Calculated properties

Within HISS, a complex of a vacant O site and H in an interstitial position in HfZrO4 [Pc, #7] (at an O site coordinated by 2 Hf and 1 Zr (mean distance 2.11 Å), magnetic moment 0 μB in charge state +3 and 1 μB in charge state +2) (remark: one charge is never the lowest (negative U); the pair isn't bound at some charges; from an extrapolated curve; such barriers missed their lab check, and real ones can be far lower) is found to have an electron capture barrier Eb (classical, CCD, initial charge state q = +3) of 0.16 eV. Within DFT-r2SCAN, an Os atom occupying a Ti lattice site in antiferrodistortive SrTiO3 (total magnetic moment 1 μB for q = -1 and 0 μB for q = -2) (remark: depends on the cell's size; may include a distortion of the host itself; such barriers missed their lab check, and real ones can be far lower) is found to have an electron capture barrier Eb (classical, CCD, initial charge state q = -1) of 0.05 eV, an Eb (Marcus), electron capture, q = -1 of 0.05 eV and a Marcus activation energy for hole capture by the defect in charge state -2 of 1.61 eV. Within HISS, Os on Al's site in wurtzite AlN [P63mc] (net spin 3 μB at charge -2 and 2 μB at charge -3) (remark: such barriers missed their lab check, and real ones can be far lower) is found to have an electron capture barrier Eb (classical, CCD, initial charge state q = -2) of 0.04 eV and an Eb (Marcus), electron capture, q = -2 of 0.04 eV. Within DFT-HSE06, a complex of a P atom occupying a Si lattice site and a Sn atom occupying a Si lattice site in quartz (SiO2) [P3221, #154] (spin magnetic moments of 1 and 0 μB in charge states 0 and -1, respectively, metastable in charge state -1) (remark: such barriers missed their lab check, and real ones can be far lower) is found to have an electron capture barrier Eb (classical, CCD, initial charge state q = 0) of 0.20 eV, an Eb (Marcus), electron capture, q = 0 of 0.16 eV and a Marcus activation energy for hole capture by the defect in charge state -1 of 2.25 eV. Within HISS, a Mg atom occupying a Ge lattice site in alpha-quartz GeO2 [P3121, #152] (spin magnetic moments of 4 and 3 μB in charge states +2 and +1, respectively, metastable in charge state +1) (remark: it has rearranged away from the named sites; the same atoms are lower as another defect; the spin is unsure; a real capture probably passes through an excited state; from an extrapolated curve; such barriers missed their lab check, and real ones can be far lower) is found to have an electron capture barrier Eb (classical, CCD, initial charge state q = +2) of 2.47 eV. Sc on Ti's site in anatase TiO2 [I41/amd] (net spin 1 μB at charge 0 and 0 μB at charge -1) was studied in DD-r²SCAN (remark: the same atoms are lower as another defect; the host also self-traps holes; from an extrapolated curve; such barriers missed their lab check, and real ones can be far lower), where its ΔEb for hole capture, q = -1 (classical, from potential energy curves along the configuration coordinate) equals 0.02 eV and its Marcus activation energy for hole capture by the defect in charge state -1 equals 0.03 eV. Within DFT-HSE06, a vacant Zr site in zircon-type ZrSiO4 (spin magnetic moments of 0 and 1 μB in charge states 0 and -1, respectively, metastable in charge state -1) (remark: a lower electronic state was found; one charge is never the lowest (negative U); the carrier changes its orbital on the way; from an extrapolated curve; such barriers missed their lab check, and real ones can be far lower) is found to have an electron capture barrier Eb (classical, CCD, initial charge state q = 0) of 0.00 eV. A complex of a S atom occupying an O lattice site and a vacant O site in monoclinic HfO2 (3-fold Hf-coordinated O site (mean distance 2.08 Å) and 3-fold Hf-coordinated O site (mean distance 2.08 Å), total magnetic moment 0 μB for q = 0 and 1 μB for q = -1, metastable configuration for q = 0) was studied in DD-r²SCAN (remark: one charge is never the lowest (negative U); from an extrapolated curve; such barriers missed their lab check, and real ones can be far lower), where its electron capture barrier Eb (classical, CCD, initial charge state q = 0) equals 0.00 eV and its Eb (Marcus), electron capture, q = 0 equals 0.01 eV. Al on Zn's site next to Li on Zn's site in InGaZnO4 [P2/m] (with its cations ordered, net spin 1 μB at charge +1 and 0 μB at charge 0) was studied in DFT-HSE06 (remark: such barriers missed their lab check, and real ones can be far lower), where its electron capture barrier Eb (classical, CCD, initial charge state q = +1) equals 0.48 eV. Within DFT-HSE06, a Zn atom occupying a Ga lattice site in monoclinic Ga2O3 (4-coordinate Ga site, mean Ga–O bond length 1.84 Å, spin-only moments 1 μB (charge 0) and 0 μB (charge -1), charge -1 in a higher-lying local minimum) (remark: the carrier changes its orbital on the way; the host also self-traps holes; from an extrapolated curve; such barriers missed their lab check, and real ones can be far lower) is found to have a ΔEb for hole capture, q = -1 (classical, from potential energy curves along the configuration coordinate) of 0.00 eV. Within DFT-r2SCAN, a Se atom occupying an O lattice site in monoclinic ZrO2 [P21/c, #14] (3-coordinate O site, mean O–Zr bond length 2.09 Å, spin-only moments 0 μB (charge +4) and 1 μB (charge +3), charge +4 in a higher-lying local minimum) (remark: it has rearranged away from the named sites; one charge is never the lowest (negative U); the host also self-traps holes; such barriers missed their lab check, and real ones can be far lower) is found to have a ΔEb for hole capture, q = +3 (classical, from potential energy curves along the configuration coordinate) of 0.07 eV and a Marcus activation energy for hole capture by the defect in charge state +3 of 0.03 eV. Within DFT-r2SCAN, a F atom occupying an O lattice site in hexagonal La2O3 (6-fold La-coordinated O site, mean distance 2.73 Å, total magnetic moment 0 μB for q = +1 and 1 μB for q = 0) (remark: from an extrapolated curve; such barriers missed their lab check, and real ones can be far lower) is found to have an electron capture barrier Eb (classical, CCD, initial charge state q = +1) of 0.17 eV and an Eb (Marcus), electron capture, q = +1 of 0.19 eV. As on O's site in wurtzite ZnO [P63mc] (net spin 1 μB at charge +4 and 0 μB at charge +3) was studied in DD-r²SCAN (remark: it has rearranged away from the named sites; one charge is never the lowest (negative U); the same atoms are lower as another defect; an unsure charge correction; from an extrapolated curve; such barriers missed their lab check, and real ones can be far lower), where its electron capture barrier Eb (classical, CCD, initial charge state q = +4) equals 0.50 eV. Within DFT-r2SCAN, a complex of a P atom occupying a N lattice site and F in an interstitial position in wurtzite GaN [P63mc, #186] (spin magnetic moments of 0 and 1 μB in charge states +3 and +2, respectively, metastable in charge state +3) (remark: it has rearranged away from the named sites; one charge is never the lowest (negative U); one charge would lose its carrier to a band; from an extrapolated curve; such barriers missed their lab check, and real ones can be far lower) is found to have an electron capture barrier Eb (classical, CCD, initial charge state q = +3) of 1.38 eV. A substitutional Pt dopant in diamond (C) (total magnetic moment 3 μB for q = -1 and 2 μB for q = -2) was studied in DFT-r2SCAN (remark: one charge would lose its carrier to a band; the carrier changes its orbital on the way; such barriers missed their lab check, and real ones can be far lower), where its electron capture barrier Eb (classical, CCD, initial charge state q = -1) equals 0.39 eV and its Eb (Marcus), electron capture, q = -1 equals 0.41 eV. Zn on In's site next to a vacancy of In in bixbyite In2O3 [Ia-3] (on the In site with 6 O neighbours at a mean 2.18 Å and the In site with 6 O neighbours at a mean 2.19 Å, net spin 4 μB at charge +2 and 3 μB at charge +1) was studied in DFT-HSE06 (remark: the same atoms are lower as another defect; the spin is unsure; from an extrapolated curve; such barriers missed their lab check, and real ones can be far lower), where its electron capture barrier Eb (classical, CCD, initial charge state q = +2) equals 0.26 eV and its Eb (Marcus), electron capture, q = +2 equals 0.37 eV. Within HISS, a Mn atom occupying a Hf lattice site in hafnon (HfSiO4) (total magnetic moment 4 μB for q = -1 and 5 μB for q = -2) (remark: such barriers missed their lab check, and real ones can be far lower) is found to have an electron capture barrier Eb (classical, CCD, initial charge state q = -1) of 1.79 eV, an Eb (Marcus), electron capture, q = -1 of 2.04 eV, a ΔEb for hole capture, q = -2 (classical, from potential energy curves along the configuration coordinate) of 1.24 eV and a Marcus activation energy for hole capture by the defect in charge state -2 of 0.60 eV. Within HISS, Fe in an interstitial position in zinc-blende GaAs [F-43m, #216] (spin magnetic moments of 4 and 3 μB in charge states +2 and +1, respectively, metastable in charge state +1) (remark: from an extrapolated curve; such barriers missed their lab check, and real ones can be far lower) is found to have an electron capture barrier Eb (classical, CCD, initial charge state q = +2) of 1.85 eV and a ΔEb for hole capture, q = +1 (classical, from potential energy curves along the configuration coordinate) of 0.13 eV. A complex of a B atom occupying a Si lattice site and an O atom occupying a N lattice site in beta-Si3N4 [P63/m, #176] (3-coordinate N site, mean N–Si bond length 1.74 Å, spin-only moments 1 μB (charge -1) and 0 μB (charge -2), charge -1 in a higher-lying local minimum) was studied in DFT-r2SCAN (remark: one charge is never the lowest (negative U); the pair isn't bound at some charges; such barriers missed their lab check, and real ones can be far lower), where its electron capture barrier Eb (classical, CCD, initial charge state q = -1) equals 0.01 eV, its Eb (Marcus), electron capture, q = -1 equals 0.01 eV and its Marcus activation energy for hole capture by the defect in charge state -2 equals 0.52 eV. Within DFT-r2SCAN, Au on Si's site next to N on Si's site in diamond cubic Si [Fd-3m] (net spin 1 μB at charge +1 and 2 μB at charge 0) (remark: the spin is unsure; the carrier changes its orbital on the way; from an extrapolated curve; such barriers missed their lab check, and real ones can be far lower) is found to have an electron capture barrier Eb (classical, CCD, initial charge state q = +1) of 1.22 eV and a ΔEb for hole capture, q = 0 (classical, from potential energy curves along the configuration coordinate) of 0.00 eV. Within DD-r²SCAN, a complex of a F atom occupying an O lattice site and a vacant O site in α-Al2O3 (spin magnetic moments of 0 and 1 μB in charge states +1 and 0, respectively, metastable in charge state +1) (remark: from an extrapolated curve; such barriers missed their lab check, and real ones can be far lower) is found to have an electron capture barrier Eb (classical, CCD, initial charge state q = +1) of 0.05 eV. Within DD-r²SCAN, a Fe atom occupying a Mg lattice site in rock-salt MgO (total magnetic moment 4 μB for q = +2 and 5 μB for q = +1) (remark: from an extrapolated curve; such barriers missed their lab check, and real ones can be far lower) is found to have a ΔEb for hole capture, q = +1 (classical, from potential energy curves along the configuration coordinate) of 0.08 eV and a Marcus activation energy for hole capture by the defect in charge state +1 of 0.09 eV. Within DFT-HSE06, a Mn atom occupying a B lattice site in zinc-blende BN (total magnetic moment 4 μB for q = 0 and 5 μB for q = -1) (remark: such barriers missed their lab check, and real ones can be far lower) is found to have an electron capture barrier Eb (classical, CCD, initial charge state q = 0) of 2.02 eV, an Eb (Marcus), electron capture, q = 0 of 2.44 eV and a Marcus activation energy for hole capture by the defect in charge state -1 of 2.34 eV. A Nb atom occupying an In lattice site in zinc-blende InP (total magnetic moment 0 μB for q = +2 and 1 μB for q = +1) was studied in DFT-HSE06 (remark: from an extrapolated curve; such barriers missed their lab check, and real ones can be far lower), where its electron capture barrier Eb (classical, CCD, initial charge state q = +2) equals 1.35 eV.